Crystal	Space group	System	Functional	Formation energy calculated with the BEEF-vdW functional [eV per atom]	σ(ΔE_f) over the BEEF-vdW ensemble [eV per atom]	Spread of ΔE = E − E(competing-phase mixture) [meV/atom]	Ensemble probability of stability against decomposition into its competing phases [%]
Ta2Be2C3	R-3m	compare: mixture	BEEF-vdW	-0.399	0.174	14	9